Calculated properties

Crystal & Method & Formation energy per atom [eV atom⁻¹] & experiment \\
\hline
cubic perovskite YAlO3 & DFT-r2SCAN & -3.5 & YAlO3 (perovskite, Pnma): formation enthalpy = -1813.4 kJ/mol (298 K) \\